Simulation summary

formula, system, functional, average number of molecule–surface bonds [per molecule], bond length between the molecule's anchoring N atom and the substrate Ru [Å]
adsorbate-free Ru(0001) surface, "ordered monolayer of the amine C6H7N (R-NH2 → RNH2*, R = phenyl), molecules packed at 3.17 per nm², 1 to a cell", rev-vdW-DF2, 1, 2.24